Calculated properties

With DFT-r2SCAN, we obtain for In₃NP₂ in C222 an atomic volume of 21.9 Å^3/atom.
Calculations on Ca₂LiPSe in P4/mmm with LAK yield a harmonic mean of the directional hole effective masses of 0.419 m_0.